DFT results

DFT-r2SCAN gives a tantalum substitutional on gallium (Ta_Ga) in zinc-blende GaP (in its lowest form at each charge) (remark: not checked against measurements) a triply degenerate eigenvalue of the elastic dipole tensor (q = 0, > 0 for dilatation of the crystal) of 3.9 eV.